Simulation summary

Crystal, Space group, Method, Result
MoAl12, Im-3, r2SCAN, mean atoms-in-molecules (AIM) basin volume for Mo 32.3 Å^3; mean atoms-in-molecules (AIM) basin volume for Al 15.1 Å^3
Bi2CoAlO6, R3, r²SCAN+U shifted to the HSE06 gap, direct absorption onset at α = 1 μm⁻¹ 3.34 eV; computed absorption threshold measured from the band-gap energy 0.22 eV; direct absorption onset at α = 10 μm⁻¹ 3.46 eV; 589 nm absorption coefficient due to k-conserving transitions 0.00 per μm; photovoltaic efficiency limit of a 0.5 μm film from direct optical transitions 1.9 %